* ordered Cs₀.₂₅K₀.₅Rb₀.₂₅I₀.₅Br₀.₅ in I4̄m2, tetragonal: DFT-LDA (remark: doubtful: it includes the strain energy of another functional's geometry) E_mix (ref. CsRb₃I₂Br₂ and CsK₃I₂Br₂, both I4/mmm) -1.812 meV atom⁻¹